Calculated properties

[GGA-PBEsol] ZrMoHfCN2 (Cmcm) (remark: doubtful: the cell and its end members may not have kept one structure): mixing enthalpy with respect to I4/mmm Hf2ZrCN2 and I4/mmm Mo2ZrCN2 = -0.379 meV atom⁻¹